1. PbZrO3(001)/PbS(100) interface: r2SCAN+rVV10 with HSE06 band edges valence band step from the substrate to the film -1.75 eV, conduction band step from the substrate to the film 1.34 eV
2. R-3c InF3(10-14) on R-3c Al2O3(11-23): r2SCAN+rVV10 with HSE06 band edges valence band step from the substrate to the film -3.27 eV, conduction band step from the substrate to the film -5.03 eV
3. CaSO4(100)/cubic ZrO2(111) interface: r2SCAN+rVV10 with HSE06 band edges valence band step from the substrate to the film -0.682 eV, conduction band step from the substrate to the film 2.54 eV
4. cubic ZnS(111)A/ThS2(001) interface: r2SCAN+rVV10 with HSE06 band edges valence band step from the substrate to the film -0.376 eV, conduction band step from the substrate to the film 1.38 eV
5. Fm-3m LiBr(110) on I4/mmm Dy2O2Te(103), fit 2: r2SCAN+rVV10 with HSE06 band edges (remark: 4f levels left out) valence band step from the substrate to the film -3.07 eV, conduction band step from the substrate to the film 1.39 eV
6. InSe(0001) (P6_3/mmc)/GdVO4(100) interface: r2SCAN+rVV10 with HSE06 band edges (remark: 4f levels left out) valence band step from the substrate to the film 2.74 eV, conduction band step from the substrate to the film -0.594 eV
7. Fm-3m MgSe(100) on Cmcm InPO4(011): r2SCAN+rVV10 with HSE06 band edges valence band step from the substrate to the film 2.54 eV, conduction band step from the substrate to the film 0.544 eV
8. MgB9N(0001)/rhombohedral LaAlO3(0001) interface: r2SCAN+rVV10 with HSE06 band edges valence band step from the substrate to the film 2.49 eV, conduction band step from the substrate to the film -0.397 eV
9. PbF2(111)/LaSeF(0001) interface: r2SCAN+rVV10 with HSE06 band edges valence band step from the substrate to the film -2.08 eV, conduction band step from the substrate to the film 0.904 eV
10. ZnSe(100)/BaO(100) interface: r2SCAN+rVV10 with HSE06 band edges valence band step from the substrate to the film 0.890 eV, conduction band step from the substrate to the film 0.00461 eV
11. rhombohedral Ga2O3(01-12)/Zn2PN3(100) interface: r2SCAN+rVV10 with HSE06 band edges valence band step from the substrate to the film -1.22 eV, conduction band step from the substrate to the film -0.794 eV
12. Xe(100)/Ba2NF(10-14) interface: r2SCAN+rVV10 with HSE06 band edges valence band step from the substrate to the film -5.35 eV, conduction band step from the substrate to the film -0.217 eV
13. BaCu2O2(101)/SrCu2O2(101) interface, coincidence cell 2: r2SCAN+rVV10 with HSE06 band edges valence band step from the substrate to the film 0.175 eV, conduction band step from the substrate to the film -0.334 eV
14. InGaP2(100) [zincblende (110)]/CuGaSe2(110) interface: r2SCAN+rVV10 with HSE06 band edges valence band step from the substrate to the film -0.0477 eV, conduction band step from the substrate to the film 0.369 eV
15. BaZrO3(100)/TeO2(101) interface: r2SCAN+rVV10 with HSE06 band edges valence band step from the substrate to the film 0.0232 eV, conduction band step from the substrate to the film 0.577 eV
16. LiCl(100)/Ca2ZnN2(001) interface: r2SCAN+rVV10 with HSE06 band edges valence band step from the substrate to the film -2.78 eV, conduction band step from the substrate to the film 3.51 eV
17. WSe2(0001)/BAs(111)B interface: r2SCAN+rVV10 with HSE06 band edges valence band step from the substrate to the film -0.359 eV, conduction band step from the substrate to the film -0.698 eV
18. NaCl(100)/K2MgH4(001) interface, coincidence cell 2: r2SCAN+rVV10 with HSE06 band edges valence band step from the substrate to the film -3.41 eV, conduction band step from the substrate to the film -1.33 eV
19. Fm-3m NaCl(100) on Fm-3m KI(110), fit 2: r2SCAN+rVV10 with HSE06 band edges valence band step from the substrate to the film -1.45 eV, conduction band step from the substrate to the film 0.523 eV
20. Fm-3m LiF(100) on Fm-3m CaF2(111): r2SCAN+rVV10 with HSE06 band edges valence band step from the substrate to the film 0.0784 eV, conduction band step from the substrate to the film 2.43 eV
21. Mg4Nb2O9(0001)/BiOF(001) interface: r2SCAN+rVV10 with HSE06 band edges valence band step from the substrate to the film 1.17 eV, conduction band step from the substrate to the film 2.21 eV
22. NaBr(100)/LaCuOSe(102) interface: r2SCAN+rVV10 with HSE06 band edges valence band step from the substrate to the film -2.87 eV, conduction band step from the substrate to the film -0.153 eV
23. ZrS2(0001)/ZrSe2(0001) interface: r2SCAN+rVV10 with HSE06 band edges valence band step from the substrate to the film -1.02 eV, conduction band step from the substrate to the film -0.198 eV
24. cubic ZnS(110)/InGaP2(001) [zincblende (100)] interface: r2SCAN+rVV10 with HSE06 band edges valence band step from the substrate to the film -0.867 eV, conduction band step from the substrate to the film 0.757 eV
25. cubic CdSe(110)/RbTbSe2(10-14) interface: r2SCAN+rVV10 with HSE06 band edges (remark: 4f levels left out) valence band step from the substrate to the film -0.0236 eV, conduction band step from the substrate to the film -1.17 eV
26. NaCl(100)/FeSi(100) interface: r2SCAN+rVV10 with HSE06 band edges valence band step from the substrate to the film -3.83 eV, conduction band step from the substrate to the film 1.40 eV
27. P63/mmc InSe(0001) on P-4m2 AlInAs2(100) [zincblende (110)]: r2SCAN+rVV10 with HSE06 band edges valence band step from the substrate to the film -0.408 eV, conduction band step from the substrate to the film -0.685 eV
28. P4/nmm SrHCl(001) on C2/m As2Te3(100): r2SCAN+rVV10 with HSE06 band edges valence band step from the substrate to the film -2.03 eV, conduction band step from the substrate to the film 2.34 eV
29. Ba2TiO4(010)/4H SiC(0001)A interface: r2SCAN+rVV10 with HSE06 band edges valence band step from the substrate to the film -1.99 eV, conduction band step from the substrate to the film 0.636 eV
30. Pm-3m KMgF3(110) on Pnma LaGaO3(100): r2SCAN+rVV10 with HSE06 band edges valence band step from the substrate to the film -3.08 eV, conduction band step from the substrate to the film 1.22 eV
31. Fm-3m BaF2(110) on Imma MgB7(011): r2SCAN+rVV10 with HSE06 band edges valence band step from the substrate to the film -4.02 eV, conduction band step from the substrate to the film 2.66 eV
32. SrWO4(101)/WS2(0001) interface: r2SCAN+rVV10 with HSE06 band edges valence band step from the substrate to the film -1.34 eV, conduction band step from the substrate to the film 3.10 eV